Calculated properties

Task: estimate the HSE06 result for Mo2AsP2 (No. 8).
Answer: calculated energy gap 0.00 eV

Task: estimate the HSE06 result for the (10-11) surface of SrMg2As2 (P-3m1) (6.8 Å film).
Answer: calculated energy gap 2.18 eV

Task: estimate the r²SCAN+rVV10 result for the (110) face of MnRh2Ga (No. 225) (8.4 Å thick layer).
Answer: calculated energy gap 0.00 eV

Task: estimate the HSE06 result for the (001) face of Nb2Co7 (No. 12) (17.5 Å thick layer).
Answer: calculated energy gap 0.00 eV

Q: What does HSE06 give for a (010) thin film of TaW3 (~9 Å thick ({110} of the parent cubic lattice), outermost Ta replaced by Mo)?
A: The calculated energy gap is 0.00 eV.

Task: estimate the sX-LDA result for ditin trioxide (Sn2O3) (No. 148).
Answer: calculated energy gap 2.78 eV

Task: estimate the MVS result for the (010) face of Mg2ZnTe3 (No. 9) (20.1 Å thick layer).
Answer: calculated energy gap 3.16 eV

Task: estimate the SCAN result for Ba2Sr2SnS5 (Cm).
Answer: calculated energy gap 1.95 eV

Q: What does HSE06+D3 give for β-arsenic(III) telluride (No. 166)?
A: The calculated energy gap is 0.41 eV.
As measured, As2Te3 (monoclinic, C2/m) has a band gap of 1.0 eV (0 K).

Q: What does optB88-vdW give for a (110) film of YScIrZn (about 10 Å thick, with Zr for the outermost Sc)?
A: The calculated energy gap is 0.00 eV.

Q: What does HSE06 give for Ca2N2S (No. 15) (remark: doubtful)?
A: The calculated energy gap is 0.37 eV.

Task: estimate the LDA result for the (001) face of ScAg2Zn (No. 63) (4.6 Å thick layer).
Answer: calculated energy gap 0.00 eV

Task: estimate the HISS result for ZrSnTe4 (No. 10).
Answer: calculated energy gap 0.00 eV

Q: What does PBEsol give for Cs2CrF6 (No. 225)?
A: The calculated energy gap is 0.00 eV.

Q: What does HISS+SOC give for Ba4Bi2S (No. 12)?
A: The calculated energy gap is 0.60 eV.

Q: What does LDA give for the (010) surface of Zr2CoGa (P21/m) (5.6 Å film)?
A: The calculated energy gap is 0.00 eV.